{"formula": "Ti5S7Se3", "sg": "P3m1, no. 156", "xc": "PBE+D3(BJ)", "theoretical density [g/cm3]": 4.149, "nearest-neighbor distance averaged over all atoms [angstrom]": 2.444, "lattice parameter along the a axis [angstrom]": 3.392, "c [angstrom]": 28.14, "Ti-site bond length averaged over the 6 nearest neighbours [angstrom]": 2.449}
{"formula": "CuGaTe2", "sg": "C2/m", "xc": "r²SCAN", "theoretical density [g/cm3]": 7.138, "nearest-neighbor distance averaged over all atoms [angstrom]": 2.798, "lattice parameter along the a axis [angstrom]": 6.946, "b-axis lattice constant [angstrom]": 4.006, "c [angstrom]": 6.895, "conventional-cell β [deg]": 109.6, "observed": "CuGaTe2 (chalcopyrite, I-42d): density 5.99 g/cm³"}